{"formula": "aqueous [Cr(NH3)3(OH)(H2O)2]²⁺", "case": "octahedral, quartet", "xc": "ωB97M-V/SMD//B3LYP-D4 with no outer waters", "lowest Wiberg bond order from Cr to ammonia": 0.36, "highest Wiberg bond order from Cr to ammonia": 0.41, "Cr–OH Wiberg bond index": 0.67, "smallest WBI between Cr and a coordinated water molecule": 0.25, "maximum chromium–water bond order (Wiberg)": 0.28}